Calculated properties

Zr in place of Ni at the interface of NiSi0.5Ge0.5(010) on Si0.5Ge0.5(001) (1.62×10¹⁴ per cm²) was studied in hybrid DFT (HSE06) (remark: another sort of site lies lower; a lone dopant may differ; an idealized interface; the same calculation in r2SCAN failed its lab check), where its Φ_Bn equals 0.54 eV and its barrier height for hole injection from the contact equals 0.38 eV. Fe (100) with a BeO (11-20) overlayer was studied in r²SCAN+rVV10 (remark: this method missed its lab check), where its bulk static ε_r of the film material along the surface normal equals 6.71 and its optical permittivity ε_opt of the film material (bulk crystal, along the film normal) equals 2.95. GaN/In0.0625Al0.5625Ga0.375N on GaN(10−10) was studied in HSE06+SOC, where its electron barrier from the first layer into the second layer equals 0.371 eV, its computed band gap E_g of the first layer equals 3.222 eV and its computed band gap E_g of the second layer equals 3.812 eV. the AuGa–CdSe (000-1) interface was studied in r²SCAN with HSE06 band edges (remark: this method failed its lab check), where its Schottky barrier height for electrons equals -0.18 eV and its Schottky barrier height for holes equals 1.59 eV. AlInP2 (001) [zincblende (100)] with a SrWO4 (001) overlayer was studied in r²SCAN+rVV10, where its work of separation equals 0.84 J m-2, its minimum interfacial distance equals 2.34 Å and its interface dipole potential equals -0.65 eV. Within r²SCAN+rVV10, InGaSb2 (100) [zincblende (110)] covered by CdZnTe2 (100) [zincblende (110)] (remark: not checked against measurements) is found to have a hole barrier from the film into the substrate of -0.66 eV and an electron barrier from the substrate into the film of 0.60 eV. C2/m SrBi2O4(100) on P42/mnm TiO2(110) was studied in r²SCAN+rVV10 with HSE06 band edges, where its hole barrier from the film into the substrate equals 0.52 eV and its electron barrier from the substrate into the film equals 0.67 eV. Within HSE06+SOC, Hg0.4375Mg0.5625Se/Hg0.625Mg0.375Se on InP(001) is found to have an electron barrier from the first layer into the second layer of -0.393 eV, a hole barrier from the first layer into the second layer of -0.248 eV, a computed band gap E_g of the first layer of 1.535 eV and a computed band gap E_g of the second layer of 0.893 eV. the SrF2 (110)/Ag (111) interface was studied in r²SCAN+rVV10 (remark: this method failed a lab check: a work of adhesion's change between two substrates), where its work of separation equals 0.41 J m-2, its adhesion work (no more than twice the surface energy of the metal) equals 0.41 J m-2 and its wetting angle θ equals 132 °. Within r²SCAN+rVV10, the 2D heterostructure BiBrTe/arsenene is found to have a binding energy E_b of 11.89 meV Å⁻², a d_int of 3.665 Å and an interface dipole energy of -0.021 eV. R-3m Sr2NI(10-11) on I-42d AgAlS2(110) was studied in r²SCAN+rVV10, where its work of separation equals 0.51 J m-2, its minimum interfacial distance equals 2.59 Å and its interface dipole potential equals -0.45 eV. Within r²SCAN+rVV10 with HSE06 band edges, Pnma CaZrO3(100) on P-4m2 InGaSb2(100) [zincblende (110)] is found to have a hole barrier from the film into the substrate of -3.79 eV and an electron barrier from the substrate into the film of 1.73 eV. Pm-3m MgPd(110) on Fm-3m HfB12(110) was studied in r²SCAN+rVV10, where its work of separation equals 2.81 J m-2, its minimum interfacial distance equals 2.13 Å and its contact potential V_c equals -0.94 eV. the ScZn12–GaP (110) interface was studied in DFT (r2SCAN), where its interface energy per unit area equals 0.70 J m-2. WC (10-10) with a SrHfO3 (010) overlayer was studied in r²SCAN+rVV10 (remark: this method missed its lab check), where its bulk static ε_r of the film material along the surface normal equals 29.0 and its optical permittivity ε_opt of the film material (bulk crystal, along the film normal) equals 4.09. Within r²SCAN+rVV10 with HSE06 band edges, Fm-3m DyH2(111) on P-3m1 SrZn2P2(0001) (remark: this method failed a lab check: a barrier's change between two metals on one substrate; 4f levels left out) is found to have a Schottky barrier height for electrons of 0.23 eV and a Schottky barrier height for holes of 1.22 eV. Within r²SCAN with HSE06 band edges, the crystalline IrMo–amorphous ZrO2 interface, interfacial oxygen 4.5 nm⁻² (remark: a learned potential made the glass; doubtful) is found to have a Schottky barrier height for holes of 3.196 eV. monolayer h-BN on Co(10-10) was studied in r²SCAN+rVV10, where its W_ad (unrelaxed) equals 0.462 J m-2, its interlayer spacing at the contact equals 2.985 Å, its work function Φ of the contact equals 4.829 eV and its vacuum level with the sheet relative to that without it equals -1.105 eV. P-4m2 InGaSb2(100) [zincblende (110)] on Fd-3m MgSc2S4(110) was studied in r²SCAN+rVV10, where its work of separation equals 0.67 J m-2, its minimum interfacial distance equals 2.32 Å and its interface dipole potential equals 0.73 eV. Na3As (0001) covered by Zn2SiO4 (21-31) was studied in r²SCAN+rVV10 with HSE06 band edges, where its hole barrier from the film into the substrate equals -3.20 eV and its electron barrier from the substrate into the film equals 0.93 eV. Rh2P (100) with a ScGe2 (010) overlayer was studied in r²SCAN+rVV10, where its work of separation equals 4.97 J m-2, its minimum interfacial distance equals 2.52 Å and its contact potential V_c equals 0.56 eV. K2MgH4 (001) with an InSe (0001) (P63/mmc) overlayer was studied in r²SCAN+rVV10, where its work of separation equals 0.20 J m-2, its minimum interfacial distance equals 3.23 Å and its interface dipole potential equals 0.51 eV. Within DFT (r2SCAN), the BeAu–Ge (100) interface is found to have an interface energy per unit area of 0.81 J m-2. Within r²SCAN+rVV10, P63/mmc AuSn(10-10) on R-3c AlF3(11-20) is found to have a minimum interfacial distance of 3.04 Å and an interface dipole potential of -0.34 eV. the β-In0.5Al0.5GaO3/β-Al1.25In0.5Ga0.25O3 heterojunction, pseudomorphic on β-In0.5Al0.5GaO3(001) was studied in a dielectric-dependent hybrid+SOC (remark: this method failed a lab check: barrier for holes), where its hole barrier from the first layer into the second layer equals 0.385 eV. the NiBi2–InAlAs2 (110) interface was studied in DFT (r2SCAN), where its interface energy per unit area equals 0.49 J m-2. Within DFT (r2SCAN), the LaIr5–BP (110) interface is found to have an interface energy per unit area of 0.55 J m-2. Within r²SCAN+rVV10 with HSE06 band edges, a VNi3 (112)/Te3SeO8 (001) stack (remark: this method failed a lab check: a barrier's change between two metals on one substrate) is found to have a Schottky barrier height for electrons of 1.99 eV and a Schottky barrier height for holes of 1.92 eV. Within DFT (r2SCAN), the PdGe–AlGaAs2 (001) interface is found to have an interface energy per unit area of 0.90 J m-2. interstitial O at the type-A CoSi2(111)/Si(111) interface (at a coverage of 0.65 × 10¹⁴ atoms cm⁻²) was studied in DFT (r2SCAN) (remark: the contact is strongly strained; an idealized interface; this method failed its lab check), where its solute segregation energy ΔE_seg referenced to a bulk-like site in Si equals -0.60 eV and its interfacial segregation energy relative to bulk CoSi2 equals -1.87 eV. Within r²SCAN with HSE06 band edges, Mo3Si on Si(001), with segregated N (remark: this method failed its lab check) is found to have a Schottky barrier height for electrons of 0.55 eV and a Schottky barrier height for holes of 0.57 eV. Ca2AsI (10-14) covered by HfPdSn (100) was studied in r²SCAN+rVV10 with HSE06 band edges, where its hole barrier from the film into the substrate equals 1.35 eV and its electron barrier from the substrate into the film equals -0.17 eV.